Computed values

Ga2AlN3 (P3m1), +3% uniaxial strain along [11-20], other dimensions held | DFT-LDA | me*: 0.21 m_e
monoclinic Fe3NiAs4 (Pm), on the lattice of Fe3NiP4 | GGA-PBE | average DOS within approximately ±0.2 eV of the Fermi level: 0.376 states/eV per atom
trigonal InGaAl2N4 (P3m1) | GGA-PBE | a-axis lattice constant: 3.251 Å | length of lattice vector c: 10.66 Å | mass density: 5.010 g/cm^3 | mean nearest-neighbour distance: 1.942 Å | shortest center-to-vertex distance in the Ga coordination polyhedron: 1.973 Å | first-shell Ga bond distance (max.): 1.988 Å
WMo7N8 (P-6m2) | PET-OMat-S (machine-learned potential) | volume per atom: 10.1 Å³/atom
trigonal Zn2Cd2Se3Te (P3m1) | GGA-PBEsol | volume per atom: 26.7 Å³/atom
Mg3ZnO4 (Cmmm) | GGA-PBE | formation energy from the elements: -2.37 eV/atom
hexagonal Li2AgP (P63/mmc), at 4.5 GPa | r²SCAN | computed energy band gap: 0.00 eV
orthorhombic ZrGe2O6 (C222) | MACE-MPA-0 (machine-learned potential) | volume per atom: 19.9 Å³/atom